Computed values

When ScAlNb₂O₈ (C222) is calculated with DFT (r2SCAN), the D_calc is 4.340 g cm⁻³, the average nearest-neighbor distance ⟨d_NN⟩ is 1.947 Å, the lattice parameter along the a axis is 5.469 Å, the cell parameter along the b axis is 9.847 Å, the unit-cell parameter c is 5.481 Å and the mean nearest-neighbour (NN) distance of aluminum for a coordination number of 6 is 1.953 Å. We ran DFT (r2SCAN) on ordered Ga₀.₅Al₀.₅P (Cm) and found that its D_calc is 3.226 g cm⁻³, its average nearest-neighbor distance ⟨d_NN⟩ is 2.366 Å, its lattice parameter along the a axis is 6.695 Å, its cell parameter along the b axis is 11.60 Å, its unit-cell parameter c is 6.695 Å and its cell angle beta (conventional cell) is 109.5 deg. We ran DFT (PBEsol) on InGa₄AsP₄ (I4̄) and found that its D_calc is 4.566 g cm⁻³, its average nearest-neighbor distance ⟨d_NN⟩ is 2.382 Å, its lattice parameter along the a axis is 8.796 Å, its unit-cell parameter c is 5.571 Å, its mean nearest-neighbour (NN) distance of arsenic for a coordination number of 4 is 2.450 Å and its mean nearest-neighbour (NN) distance of phosphorus for a coordination number of 4 is 2.402 Å. When Y₂BiSb₃O₈Br₂ (I4mm) is calculated with DFT (PBEsol), the D_calc is 6.686 g cm⁻³, the average nearest-neighbor distance ⟨d_NN⟩ is 2.315 Å, the lattice parameter along the a axis is 5.371 Å, the unit-cell parameter c is 17.91 Å, the mean nearest-neighbour (NN) distance of bismuth for a coordination number of 4 is 2.270 Å and the mean nearest-neighbour (NN) distance of antimony for a coordination number of 4 is 2.147 Å.